Simulation summary

With HSE06 hybrid DFT, we obtain for CsKZnPb (Ama2) (on the lattice of CsKCdPb) a calculated band gap of 0.31 eV. With vdW-DF2, we obtain for PtAuO2 (P2/m) a bulk modulus of 71 GPa. With r2SCAN meta-GGA, we obtain for CaMgPH (P6_3mc) a mean electron mass of 0.56 m_e. Calculations on As5P3 (P1) (P1 order with 58% unlike pairs) with SOGGA (remark: doubtful: it includes the strain energy of another functional's geometry) yield an energy relative to the P1 order with 75% unlike pairs of -10.60 meV/atom. Calculations on CsCdCO3H (P-6m2) with HSE06@PBE yield a calculated band gap of 2.27 eV. Calculations on Ti2Mn2Ir2GaAl (P-4m2) with HSE06 hybrid DFT yield a largest spin moment on one atom of 1.346 μB. Calculations on Ba3ScCa2O9 (P-3m1) with r2SCAN meta-GGA yield an energy of formation of -2.35 eV/atom. With HSE06 hybrid DFT, we obtain for Y2IrNi3 (R-3m) an energy of formation of -0.51 eV/atom.